Computed values

Formula, Space group, Case, Functional, Remark, Result
HPbOI, -, "P-on-O substitution in a sheet, 16.7% P", HSEsol, doubtful, work function 5.27 eV
Hf2SnSe5Te, Cm, "2D form, 2 layers", r2SCAN+rVV10, doubtful, E_vac − E_VBM 5.69 eV
MgYCo2Cu2, Imm2, -, r²SCAN, doubtful: the cell and its end members may not have kept one structure, ΔE_mix vs. F-43m MgYCu4 and F-43m MgYCo4 49.13 meV per atom
La2Sc2HfZrPt4, C222, -, r²SCAN, -, bulk modulus B 112 GPa
Cu3Al, I4/mmm, -, GGA-PBEsol, -, DOS within ~0.4 eV of E_F 0.295 states/eV per atom
stannite Ag2CdGeSe4, I-42m, "Zn-on-Ag substitution, 1 in 8", r²SCAN, -, energy of substitution -0.39 eV
NbWTe4, P-3m1, "neutral Nb vacancy, 48-atom cell", rev-vdW-DF2, "doubtful: the cells may differ in a second way, such as a distortion that only some of them made, so their differences needn't come from the stated change", DOS within ~0.4 eV of E_F 0.425 states/eV per atom
Y-124 (Y-124), -, "Li-on-Cu substitution (site 1 of 2), 25% Li", r²SCAN, -, DOS within ~0.4 eV of E_F 0.516 states/eV per atom
HfRh6Si4, P-6m2, "Ir-on-Rh substitution (5-fold site), 1 in 18", vdW-DF3-opt2, -, DOS within ~0.4 eV of E_F 0.406 states/eV per atom
SrYSe2F, P4/nmm, "(100) surface, 8.1 Å film", HSE, -, calculated lowest direct bandgap 1.608 eV
CsCdAs, -, "(100)-oriented film, about 9 Å thick (on the ordered crystal's own axes), with Sb for the outermost As", r²SCAN, -, conduction band minimum below the vacuum level 2.28 eV
Mg4Ir2GeSi, P-6m2, "Bi-on-Ge substitution, 1 in 4", MS-B86bl, -, DOS within ~0.4 eV of E_F 0.247 states/eV per atom
RbBC4N4, I41/a, "Ge substituting for B, 1 in 4", BEEF-vdW, doubtful: the cell's symmetry or starting geometry may have kept it from a lower structure, calculated widest gap in the density of states around E_F 4.553 eV; calculated HOMO-LUMO energy gap ΔE_HL 0.482 eV
ordered In0.5Al0.5N(1 0 0) slab, Pna21, 8.6 Å film, GGA-PBEsol, -, E_vac − E_VBM 5.38 eV
Zr2Ti2CrN5, I4/mmm, "(110) surface, 6.6 Å film", GGA-PBEsol, -, E_surf 1.35 J m-2
YZrAs, P4/nmm, -, GGA-PBEsol, without LO-TO splitting, ω_max(Γ) 266 cm⁻¹
NiGeO3(11-20) slab, R-3, 9.9 Å film, HSE, -, E_surf 1.50 J m-2
Y2VO5, C2/c, -, HISS, -, calculated widest gap in the density of states around E_F 4.035 eV; calculated HOMO-LUMO energy gap ΔE_HL 4.035 eV; highest spin moment of any atom 0.781 μB
ThZrTiO6, Cm, -, SG4, doubtful, m_e* 3.30 mₑ
Na4InBr5(1 0 0) slab, I4/m, 19.2 Å film, r2SCAN+D4, -, E_vac − E_VBM 4.19 eV
La4BiTe7, P-4m2, "neutral Bi on the Te site (site 4 of 5), 24-atom cell, from the pure elements", HSE, doubtful: it includes the strain energy of another functional's geometry, formation energy E_f 2.06 eV
MnCu2Ga, Fm-3m, -, GGA-PBEsol, -, min. optical phonon freq. at Γ (imag. as negative) 155.3 cm⁻¹
gamma-molybdenum monocarbide, -, -, HSE, -, DOS within ~0.4 eV of E_F 0.164 states/eV per atom
CuAuSn, I4/mmm, "Li-on-Au substitution, 1 in 10", GGA-PBEsol, -, DOS within ~0.4 eV of E_F 0.306 states/eV per atom
SrAu2SiSe4(1 0 0) slab, I222, 16.4 Å film, r²SCAN, -, E_vac − E_VBM 5.29 eV
Sr2IrRhO8, C2, -, r²SCAN, -, cell volume per atom 14.7 Å^3/atom
LaAt3, Cmcm, "sheet, 2 layers", r2SCAN+D4, -, calculated lowest direct bandgap 2.016 eV
Ni2CuSn4(0001) slab, R-3m, 8.6 Å film, GGA-PBEsol, -, E_surf 0.94 J m-2
Ta4WCr, P4/mmm, "(110) surface, 9.0 Å film", HSE, -, work function 4.84 eV
Rh3Cu, P-6m2, -, PET-MAD-S 1.6 (machine-learned potential), -, min. optical phonon freq. at Γ (imag. as negative) 88.02 cm⁻¹
MnP-type molybdenum monoarsenide, -, -, HSE, -, DOS within ~0.4 eV of E_F 0.414 states/eV per atom; arithmetic mean of the Voigt and Reuss shear moduli 100.1 GPa; Young's modulus (Voigt–Reuss–Hill average) 257.1 GPa; isotropic Poisson ratio (VRH) 0.284; isotropic aggregate V_P 6.094 km s⁻¹; aggregate shear-wave velocity V_S 3.348 km s⁻¹
Ti6Ni7, R-3m, -, r2SCAN+rVV10, -, cell volume per atom 12.9 Å^3/atom